{"formula": "O1-NiO2", "sg": "#164", "xc": "r2SCAN+D3(BJ)", "volume [A^3/atom]": 9.8}